First-principles data

1. AsSe2 (C2/m): HSE12s calculated smallest direct gap 1.644 eV
2. VTlCs2Se4(100) surface (I-42m), d_slab = 4.2 Å: HISS calculated smallest direct gap 2.876 eV
3. ScOBr (Pmmn): HSE06+D3(BJ) calculated smallest direct gap 4.902 eV
4. AlGaIn2Te4(100) surface (C2), d_slab = 7.0 Å: HISS calculated smallest direct gap 1.976 eV
5. Bi2Sb4SeTe8 (C2/m): HSE06+D3(BJ) calculated smallest direct gap 0.462 eV, hole mass (harmonic mean over directions) 0.132 m_e
6. RbSrSb (P4/nmm), (100) surface, 5.6 Å film: DFT (PBEsol) calculated smallest direct gap 0.834 eV
7. LuLiTe2(11-20) surface (P-3m1), d_slab = 4.2 Å: TASK calculated smallest direct gap 2.951 eV
8. Zn2Hg2STe3(010) surface (Cm), d_slab = 4.3 Å: HSE12 calculated smallest direct gap 3.137 eV
9. BeZnTe2 (Pmc21), (010) surface, 21.4 Å film: mTASK calculated smallest direct gap 3.179 eV
10. AgLaSrSe3 (P21/m): DFT (PBEsol) calculated smallest direct gap 1.069 eV
11. CsBr2 (I4/mmm), (110) surface, 6.9 Å film: hybrid DFT (HSE06) calculated smallest direct gap 3.319 eV
12. Ag2CdSiS3Se (Cm), (010) surface, 11.7 Å film: HISS+SOC calculated smallest direct gap 2.764 eV
13. Al2SiTe(110) surface (I-42d), d_slab = 18.9 Å: hybrid DFT (HSE06) calculated smallest direct gap 1.441 eV
14. SbSeCl (P21/m), two-dimensional (2D) nanosheet, 1L nanosheet: r2SCAN+D3(BJ) (remark: doubtful: it relaxed to a cell whose proportions differ from the given one's by over 8%) calculated smallest direct gap 1.385 eV
15. PdCsCl3(110) surface (Ibam), d_slab = 8.3 Å: HSE12+SOC calculated smallest direct gap 3.555 eV
16. CoAc4Cl5(100) surface (Immm), d_slab = 8.0 Å: hybrid DFT (HSE06) calculated smallest direct gap 0.444 eV